Calculated properties

## ThSn2O4 (I4/mmm)
r²SCAN+rVV10 results
calculated direct gap E_g^dir: 1.77 eV

## SrCaZnF6 (Cmc2_1)
DFT (r2SCAN) results
calculated direct gap E_g^dir: 5.78 eV